{"formula": "As substituting for Si at the Σ7 (321)[-111] symmetric tilt grain boundary in diamond-cubic Si", "case": "substituting on the most open Si site, charge +1, one solute atom per 1.66 nm²", "xc": "DFT (r2SCAN)", "remark": "not checked against measurements; no finite-size charge correction", "solute segregation energy, referenced to a substitutional site in bulk Si (negative values favour segregation) [eV]": 0.03}